DFT results

## ordered NbW2.5Mo2.5 in C2/m, neutral niobium vacancy, 36-atom host supercell
r²SCAN results
mean radial displacement of the defect's first coordination shell (positive outward): -0.035 Å
maximum atomic displacement in the host lattice: 0.040 Å

## CaV4O10 in Pm, tungsten replacing vanadium (site 1 of 4), 1 out of 8
r²SCAN results
lattice constant a: 4.661 Å
cell length b: 3.629 Å
unit-cell parameter c: 11.43 Å
⟨dNN⟩ at the dopant site: 1.697 Å
lattice volume change on a per-atom basis: 0.529 %

## rorisite (CaFCl), neutral fluorine vacancy, 24-atom simulation cell, +1.2% equibiaxial strain parallel to (001)
LDA results
net μ_spin per cell: 1 μB
maximum local spin moment: 0.259 μB

## Mg2ZrRh in I4/mmm, (100) surface, 8.6 Å film
r²SCAN results
WF: 3.70 eV

## Y2ScZn in P4mm
HISS results
mean density of states in a window of roughly ±0.4 eV centred on EF: 0.802 states/eV per atom

## HfZr4TiN6 in P3m1, neutral zirconium vacancy (site 2 of 4), 36-atom supercell, referenced to the pure elements
MS0 results
remark: doubtful: it includes the strain energy of another functional's geometry
formation enthalpy: 2.72 eV

## Au2In3 in P63/mmc, (0001) surface plane, 13.2 Å thick film
PBEsol results
remark: doubtful
mean density of states in a window of roughly ±0.2 eV centred on EF: 0.385 states/eV per atom

## BeZnSe2 in Pmn21, (100) surface plane, 9.5 Å thick film
PBEsol results
specific surface energy: 0.47 J m⁻²

## CaMg14Zr in P-6m2, neutral Zr-on-Mg antisite (next to 10 Mg and 2 Zr), 32-atom cell
r²SCAN results
mean density of states in a window of roughly ±0.4 eV centred on EF: 0.579 states/eV per atom

## Hg2Zn3S3Se2 in R3m
GW (G0W0@r2SCAN) results
theoretical maximum bandgap in the neighbourhood of the Fermi energy: 0.604 eV
theoretical HOMO-LUMO energy gap ΔEHL: 0.604 eV

## sudovikovite (PtSe2), lithium replacing platinum, 1 out of 9
GFN1-xTB (tight binding) results
remark: doubtful: it relaxed to a cell whose proportions differ from the given one's by over 8%
mean density of states in a window of roughly ±0.4 eV centred on EF: 0.423 states/eV per atom

## BaLa3Ag4 in P4/mmm, magnesium replacing silver, 1 out of 16
HSE06 results
energy of substitution: 0.33 eV

## Y3IrNi2Al3 in P-62m
LDA results
mean density of states in a window of roughly ±0.2 eV centred on EF: 0.793 states/eV per atom

## ordered Mg0.5Zn0.5Te in Pnma, (001) surface plane, 11.5 Å thick film
HLE16 results
E_vac − E_VBM: 6.15 eV

## MgRh4ZnGa2 in P4/mmm
HISS results
mean density of states in a window of roughly ±0.4 eV centred on EF: 0.215 states/eV per atom

## CoAsS in Pmn21, (010) surface plane, 18.1 Å thick film
r²SCAN results
WF: 4.65 eV

## CaNi3O4 in Pm-3n, neutral Ca vacancy, 32-atom cell
HSE06 results
net μ_spin per cell: 2 μB
maximum local spin moment: 0.194 μB

## Mg2Si in P-62m, arsenic replacing silicon (site 2 of 2), 1 out of 18
PBEsol results
remark: doubtful
energy of substitution: -1.30 eV

## Zn3S2Te in Imm2
HSEsol results
theoretical electronic band gap: 1.98 eV

## Pb5SnS4Se2 in P-3m1, (10-10) surface, 10.9 Å film
PBEsol results
theoretical minimum vertical band gap: 0.596 eV

## Nb in Im-3m, Fe substituting for Nb, 1 in 32
HSE06 results
mean density of states in a window of roughly ±0.4 eV centred on EF: 1.104 states/eV per atom

## HfB2 in P-3m1, sulfur replacing boron, 1 out of 36
r²SCAN results
lattice constant a: 3.150 Å
unit-cell parameter c: 3.488 Å
⟨dNN⟩ (dopant site, 3-fold coordination): 1.990 Å
lattice volume change on a per-atom basis: 1.156 %

## Fe6CoPt in Pmmm, Au substituting for Pt, 1 in 4
PBEsol results
mean density of states in a window of roughly ±0.4 eV centred on EF: 0.793 states/eV per atom
electron spin polarization in an energy window around EF: -33.42 %
net μ_spin per cell: 71.56 μB
maximum local spin moment: 2.751 μB

## Al2InGaN4 in I-4
PBEsol results
volume per atom: 11.8 Å³ per atom